Simulation summary

According to GGA-PBEsol, ordered NbSe₀.₇₅S₀.₂₅ (P6̄m2, no. 187) (at 10 GPa) has a lowest optical phonon frequency at Γ (imaginary shown as negative) of 92.09 1/cm.